Computed values

Fe3Ni2Au3 in P2/m
functional: DFT (LDA)
heat of formation: 0.2 eV atom⁻¹

lithium zirconium nitride (Li2ZrN2) in P-3m1
functional: revPBE
remark: doubtful: it includes the strain energy of another functional's geometry
heat of formation: -1.0 eV atom⁻¹

AlInSe3 in Cc
functional: DFT-PBEsol
heat of formation: -0.6 eV atom⁻¹

O4VW in Cmmm
functional: DFT-PBE
heat of formation: -2.1 eV atom⁻¹

ordered SnS1.25Se0.75 in Cm
functional: DFT-PBE
remark: doubtful: it includes the strain energy of another functional's geometry
heat of formation: -0.3 eV atom⁻¹

ordered AlSe0.5S0.5 in P-3m1
functional: PBEsol+D3
heat of formation: -0.8 eV atom⁻¹

SnPbSi4Ge6 in Cm
functional: TPSS
remark: doubtful: it includes the strain energy of another functional's geometry
heat of formation: 0.1 eV atom⁻¹

F3LiMg in Cmcm
functional: PET-MAD-S 1.6 (machine-learned potential)
heat of formation: -3.5 eV atom⁻¹

lithium indium oxide (LiInO2) in R-3m
functional: DFT-PBEsol
heat of formation: -1.8 eV atom⁻¹

CrPS4 in C2/m, sheet, 1 layer
functional: DFT (LDA)
remark: doubtful: it includes the strain energy of another functional's geometry
heat of formation: -0.5 eV atom⁻¹

Sb2SeTe2 in R3m
functional: PET-OMat-S (machine-learned potential)
remark: doubtful: it includes the strain energy of another functional's geometry
heat of formation: -0.1 eV atom⁻¹

O6Pb2SSe in Pm
functional: r2SCAN+rVV10
remark: doubtful: it includes the strain energy of another functional's geometry
heat of formation: -1.4 eV atom⁻¹

CGe2O2 in I-4m2, freestanding sheet, 1-layer slab
functional: PBE+D3
heat of formation: -0.6 eV atom⁻¹

HfS2 in P63/mmc, sheet, 1 layer
functional: PBE+D3(BJ)
heat of formation: -1.4 eV atom⁻¹

GeN4Si2 in Imma
functional: PBE+D2
remark: doubtful: it includes the strain energy of another functional's geometry
heat of formation: -0.7 eV atom⁻¹

In2N5Y3 in Immm
functional: DFT-PBE
heat of formation: -0.9 eV atom⁻¹

CuNiZn2 in P4/mmm
functional: DFT-PBEsol
remark: doubtful: it includes the strain energy of another functional's geometry
heat of formation: -0.2 eV atom⁻¹

ScSiGeNbO8 in I-4m2
functional: DFT-PBEsol
heat of formation: -2.7 eV atom⁻¹

SnGeTeSe in Pm
functional: PET-MAD-S 1.6 (machine-learned potential)
remark: doubtful: it includes the strain energy of another functional's geometry
heat of formation: -0.2 eV atom⁻¹

Sc2GaN3 in Immm
functional: DFT-PBEsol
heat of formation: -1.4 eV atom⁻¹

Ga3PSb2 in Imm2
functional: DFT-PBEsol
heat of formation: -0.2 eV atom⁻¹

ordered W0.5Mo0.5Se0.5Te1.5 in P21/m, freestanding sheet, 1-layer slab
functional: rev-vdW-DF2
heat of formation: -0.2 eV atom⁻¹

O4RuW in Cmmm
functional: DFT-PBE
remark: doubtful: it includes the strain energy of another functional's geometry
heat of formation: -1.5 eV atom⁻¹

MoSi2Ti in Pmn21
functional: SevenNet-l3i5 (machine-learned potential)
heat of formation: -0.6 eV atom⁻¹

ordered In0.75Al0.125Ga0.125P in Pm
functional: PBE+D3
remark: doubtful: it includes the strain energy of another functional's geometry
heat of formation: -0.3 eV atom⁻¹

O7Sb2Sn2 in Fd-3m
functional: LAK
remark: doubtful: it includes the strain energy of another functional's geometry
heat of formation: -1.6 eV atom⁻¹

HoSb2Sc in R-3m
functional: MACE-MPA-0 (machine-learned potential)
heat of formation: -1.0 eV atom⁻¹

ordered InSbTe2.5Se0.5, freestanding sheet
functional: PET-OMat-S (machine-learned potential)
heat of formation: -0.2 eV atom⁻¹

ordered W0.5Mo0.5Se1.5Te0.5 in C2/m, freestanding sheet, 1-layer slab
functional: vdW-DF2
remark: doubtful: it includes the strain energy of another functional's geometry
heat of formation: -0.2 eV atom⁻¹

ClRe3S4 in P-1, freestanding sheet, 1-layer slab
functional: PBE+D3(BJ)
heat of formation: -0.6 eV atom⁻¹

Ta3Nb4VC6N2 in Cm
functional: DFT-PBEsol
heat of formation: -0.5 eV atom⁻¹

L11 NiCu in R-3m
functional: PW91
remark: doubtful: it includes the strain energy of another functional's geometry
heat of formation: 0.0 eV atom⁻¹